Computed values

According to HSE06, SnSi3 (space group P-4m2) has a calculated Eg of 0.72 eV.
At the DD-r2SCANH level, Ag2LiSbS4 (space group I-4) shows a calculated Eg of 2.31 eV.
At the r2SCAN+D3(BJ) level, ZnPd2Ca2 (space group C2/m) shows a calculated Eg of 0.00 eV.
At the HSE06 level, CdFe2Y3 (space group P4/mmm) (on the lattice of Y3Fe2Zn) shows a calculated Eg of 0.00 eV.